Computed values

crystal  symmetry  system  functional  remark  result
InGa2AlAs4  Pm  +1.6% uniaxial strain along [010]  PBEsol  -  hole effective mass (harmonic mean over directions) 0.079 m0; ΔE vs. the undeformed cell 1.765 meV atom⁻¹; tension-positive uniaxial stress 1.511 GPa
β-N4Si3  P63/m  -  GLLB-SC  -  hole effective mass (harmonic mean over directions) 1.166 m0
CsBaI3  Pnma  -1.5% uniaxial strain along [001]  PBEsol  -  hole effective mass (harmonic mean over directions) 0.989 m0; ΔE vs. the undeformed cell 0.227 meV atom⁻¹; tension-positive uniaxial stress -0.087 GPa
orthorhombic perovskite BaO3Ti  -  -  GLLB-SC  doubtful  hole effective mass (harmonic mean over directions) 1.647 m0
tetragonal Au5Cl4H  I4/mmm  -  r²SCAN+D3(BJ)  doubtful: the gap is so narrow that the bands may be inverted  hole effective mass (harmonic mean over directions) 0.611 m0
monoclinic AlCu4In3O8  C2/m  biaxially strained by +1.5% in the (001) plane, cell otherwise fixed  vdW-DF-cx  doubtful  hole effective mass (harmonic mean over directions) 4.044 m0
tetragonal O6PbSr2Ti  P4mm  [110]–[001] shear strain: +4.5%  PBE  -  hole effective mass (harmonic mean over directions) 1.556 m0; ΔE vs. the undeformed cell 3.139 meV atom⁻¹; shear stress τ 1.512 GPa
orthorhombic Al4GaP5  Imm2  uniaxial strain ∥ [010]: +1%, transverse dimensions constant  PBE  -  hole effective mass (harmonic mean over directions) 0.316 m0; ΔE vs. the undeformed cell 0.995 meV atom⁻¹; tension-positive uniaxial stress 1.508 GPa
orthorhombic CdCsSe3Y  Cmcm  -  PBEsol  -  hole effective mass (harmonic mean over directions) 0.444 m0
CdBiO2Cl  P21/m  -  PBE+D3  doubtful  hole effective mass (harmonic mean over directions) 1.464 m0
orthorhombic CaO6SrTi2  Amm2  biaxially strained by -3% in the (001) plane, cell otherwise fixed  PBE  -  hole effective mass (harmonic mean over directions) 1.191 m0
tetragonal O7Pb3Zr2  I4/mmm  -  PBEsol  -  hole effective mass (harmonic mean over directions) 0.527 m0
PtSe4Sn  -  freestanding sheet, in the SnPtS4 lattice  PBE  -  hole effective mass (harmonic mean over directions) 0.367 m0
alpha-AlNaO2  -  biaxially strained by +2.4% in the (0001) plane, cell otherwise fixed  PBE+D3  doubtful  hole effective mass (harmonic mean over directions) 2.124 m0
cubic Ag2Br6Sn  Fm-3m  -  PBEsol  -  hole effective mass (harmonic mean over directions) 0.970 m0
PbHgS2  R3m  -  r²SCAN+rVV10  -  hole effective mass (harmonic mean over directions) 0.831 m0
cubic HfMg4O8Si  F-43m  -  PBEsol  doubtful  hole effective mass (harmonic mean over directions) 2.667 m0
rhombohedral C5PbSi4  R3m  under biaxial strain of +2.4% in the (0001) plane  GFN1-xTB (tight binding)  -  hole effective mass (harmonic mean over directions) 1.503 m0; ΔE vs. the undeformed cell 18.26 meV atom⁻¹; average of the two in-plane principal stresses (tension taken as positive) 9.481 GPa
trigonal C6GeSi5  P31m  under biaxial strain of +0.5% in the (10-10) plane  PBE  -  hole effective mass (harmonic mean over directions) 0.645 m0; ΔE vs. the undeformed cell 0.658 meV atom⁻¹; average of the two in-plane principal stresses (tension taken as positive) 2.586 GPa
rhombohedral AsS3Tl3  R3m  -  WC  -  hole effective mass (harmonic mean over directions) 0.369 m0
SCl  Aea2  -  r²SCAN+rVV10  doubtful  hole effective mass (harmonic mean over directions) 3.805 m0
monoclinic AsGa2P  Cm  -  PBE  -  hole effective mass (harmonic mean over directions) 0.122 m0
trigonal O8Si3Sn  P3m1  -  AM05  -  hole effective mass (harmonic mean over directions) 1.958 m0
trigonal Al5BN6  P3m1  pressurized to 7.5 GPa  r2SCAN  -  hole effective mass (harmonic mean over directions) 0.850 m0
orthorhombic BiO6Sr2Ta  Pmm2  pressurized to 4 GPa  PBEsol  doubtful  hole effective mass (harmonic mean over directions) 1.153 m0
PbHfO3  I4/m  -  PBE  -  hole effective mass (harmonic mean over directions) 1.240 m0
orthorhombic AlInN3Sc  Imm2  uniaxial strain ε = +1.6% along [001]  AM05  -  hole effective mass (harmonic mean over directions) 0.492 m0
tetragonal O6Pb2TiZr  P4/mmm  -  LDA  doubtful  hole effective mass (harmonic mean over directions) 1.628 m0
WMoO6  Amm2  +3.38% shear strain between [010] and [001]  vdW-DF-C09  doubtful  hole effective mass (harmonic mean over directions) 1.570 m0
monoclinic MoSeTe  Pm  under biaxial strain of +0.8% in the (001) plane  rev-vdW-DF2  -  hole effective mass (harmonic mean over directions) 1.484 m0; ΔE vs. the undeformed cell 1.479 meV atom⁻¹; average of the two in-plane principal stresses (tension taken as positive) 1.369 GPa
tetragonal Cl4CsIn  P42/nmc  under biaxial strain of -2.25% in the (001) plane  PBEsol  doubtful  hole effective mass (harmonic mean over directions) 1.587 m0
rhombohedral Cd4S3Se  R3m  under biaxial strain of -1% in the (0001) plane  PBE+D3(BJ)  -  hole effective mass (harmonic mean over directions) 0.307 m0